Simulation summary

According to PET-OMat-S (machine-learned potential), rhombohedral As2In5P3 in R3m, No. 160 has a volume of 27.7 Å³/atom. According to MACE-MPA-0 (machine-learned potential), monoclinic As5Nb4Ta in C2/m, No. 12 has a volume of 18.2 Å³/atom. At the GFN1-xTB (tight binding) level, In4GaP3As2 in R3m (+1.2% biaxial strain in the (0001) plane) shows a volume of 26.3 Å³/atom. According to MACE-MPA-0 (machine-learned potential), hexagonal Fe2Ta in P63/mmc, No. 194 has a volume of 13.2 Å³/atom.